Computed values

- HfZrCTe in P6_3mc: r2SCAN+SOC formation energy -1.03 eV per atom
- Ga4Al2P5Sb in P3m1: PET-OMat-S (machine-learned potential) formation energy -0.36 eV per atom
- WMoRu2 in P4/mmm: PBEsol formation energy 0.06 eV per atom
- Cu2PbO2 in C2/c: WC (remark: doubtful: it includes the strain energy of another functional's geometry) formation energy -0.70 eV per atom
- La2Ru3Co in R-3m: BEEF-vdW formation energy -0.14 eV per atom
- ScRuGa in P-62m: HSE06 formation energy -0.76 eV per atom
- Sc2HfP2 in Immm: AM05 formation energy -1.08 eV per atom
- TaTiCN in Imm2: r2SCAN formation energy -0.83 eV per atom